First-principles data

[PET-MAD-S 1.6 (machine-learned potential)] B4N3P (Cm, No. 8): cell volume per atom = 7.4 Å³ per atom
[r2SCAN+D4] Hg2MgS2Se (P3m1, No. 156): calculated Eg^dir = 0.250 eV
[DFT-PBE] Sr2HfSnO6 (I4/m): lowest zone-centre optic mode frequency (negative when imaginary) = -76.38 cm⁻¹
[DFT (LDA)] ScCl3 (R-3, No. 148), free-standing 2D crystal, number of layers: 1: EA = 4.60 eV